DFT results

| compound | symmetry | case | theory | remark | result |
|---|---|---|---|---|---|
| ion-pair production in the gas phase (e + W(C6H6)(CO)2 → C6H6⁺ + W(CO)2⁻ + e) | - | - | PBE0-D3(BJ)//ωB97X-D3(BJ) | not checked against measurements | thermochemical threshold energy at 0 K 10.96 eV |
| Ta3B2 | P4/mbm | (101) top surface, current along [010], single crystal with fully diffuse surfaces | r2SCAN + a Boltzmann size-effect model | not checked against measurements; its bulk resistivity comes from a calculation that missed its lab check | square-wire resistivity at 295 K (5 nm wide) 58.1 μΩ cm; square-wire resistivity at 295 K (10 nm wide) 34.4 μΩ cm; square-wire resistivity at 295 K (20 nm wide) 22.3 μΩ cm |
| the reaction CH2C(C)CO* → CH2CC* + CO* on Ru(10-15) | - | - | rev-vdW-DF2 | - | C-C distance in the transition state (breaking bond) 1.72 Å; magnitude of the transition state's imaginary frequency (rigid slab) 352 cm-1; net Bader charge on the adsorbate in the transition state -0.93 e; zero-point correction to the forward barrier -0.05 eV |
| gas-phase fragmentation of the ReBr4⁻ anion to ReBr3⁻ and atomic bromine | - | - | ωB97M-V//ωB97X-D3(BJ) | not checked against measurements | dissociation energy at 0 K 3.51 eV |